DFT results

2H-WTe2 in No. 194 was studied in PBE, where its hole mass (harmonic mean over directions) equals 0.475 m_e.
Within HSEsol, 2H-CuAlO2 in P63/mmc is found to have a theoretical smallest direct gap of 3.884 eV.
When Fe (Im-3m) is measured, the saturation moment per atom is 2.22 μB (from saturation magnetisation). Fe in No. 225 was studied in AM05 (remark: doubtful), where its magnetic moment equals 0.3 μB per atom.
the lanthanum iron aluminum oxide La3FeAl2O9 in No. 65 (+1.5% biaxial strain in the (001) plane) was studied in PBEsol, where its longest distance from Fe to its first shell of neighbours equals 1.987 Å and its strain normal to the (001) plane equals 0.038 %.